First-principles data

Task: estimate the transition-state theory on rev-vdW-DF2//r2SCAN+rVV10 (no better than guessing on published processes) result for the initial uptake of Mo(C6H6)2 after the inhibitor aniline (100 Pa; a layer with a one-molecule gap in each cell wherever it stays) on bare TiN(100) vs. amorphous Al$_{2}$O$_{3}$ (7.2 OH nm⁻²) (precursor at 10 Pa) (remark: this method missed its lab check on sticking probabilities; first steps on ideal surfaces, not a film's selectivity; one patch of a glass that a learned potential made; the slab has a lower form; this approach missed its lab check on selectivity; uptake on TiN(100) is rough).
Answer: log10 of the uptake rate on TiN(100) over that on Al$_{2}$O$_{3}$ at 150 °C 7.4, log10 of the uptake rate on TiN(100) over that on Al$_{2}$O$_{3}$ at 250 °C 5.8 and log10 of the uptake rate on TiN(100) over that on Al$_{2}$O$_{3}$ at 350 °C 4.7